{"formula": "Fr3Bi intermetallic", "case": "thin (110)-oriented layer, ~10 Å thick, outermost Fr replaced by Li", "xc": "PBEsol", "WF [eV]": 2.9}
{"formula": "orthorhombic tantalum molybdenum silicide (TaMoSi)", "sg": "Pnma", "case": "(100) surface plane, film 10.2 angstroms in thickness", "xc": "optB86b-vdW", "WF [eV]": 3.8}
{"formula": "trigonal MgHf2Ni4Al intermetallic", "sg": "P-3m1", "case": "(11-20) surface plane, film 10.3 angstroms in thickness", "xc": "HSE06", "WF [eV]": 4.2}
{"formula": "Sc3Te4", "sg": "C2/m", "case": "(110) surface, 3.9 Å film", "xc": "HSE06", "WF [eV]": 3.9}
{"formula": "Sr5Mg", "sg": "P-62m", "case": "(10-10) surface, 12.1 Å film", "xc": "BLYP", "WF [eV]": 0.7}
{"formula": "(101)-oriented MoSi2-type OsAl2 surface", "case": "film 8.9 angstroms in thickness", "xc": "HSE06", "WF [eV]": 4.4}
{"formula": "CaAuBi2", "sg": "P4/nmm", "case": "(100) surface, 11.7 Å film", "xc": "r2SCAN-L", "WF [eV]": 3.8}
{"formula": "trigonal La2Fe3 intermetallic", "sg": "P-3m1", "case": "(10-10) surface plane, film 10.5 angstroms in thickness", "xc": "HISS", "remark": "doubtful", "WF [eV]": 3.0}
{"formula": "YRh2Bi2", "sg": "Pmmn", "case": "(010) surface, 7.1 Å film", "xc": "TM", "WF [eV]": 3.8}
{"formula": "TaNb9", "sg": "P4/mmm", "case": "(110) surface, 6.9 Å film", "xc": "r2SCAN", "WF [eV]": 4.7}
{"formula": "tetragonal lanthanum titanium nitride (La3Ti2N6)", "sg": "I4/mmm", "case": "(101) surface plane, film 11.6 angstroms in thickness", "xc": "HISS", "WF [eV]": 4.6}
{"formula": "rhombohedral Ba2MgAu intermetallic", "sg": "R3m", "case": "(11-20) surface plane, film 14.2 angstroms in thickness", "xc": "PBEsol", "WF [eV]": 2.8}